CaMgCu₂ (space group R3̄m, No. 166) by DFT (r2SCAN) => avg. Bader vol. (Ca) 16.0 Å^3, avg. Bader vol. (Mg) 8.3 Å^3, avg. Bader vol. (Cu) 29.3 Å^3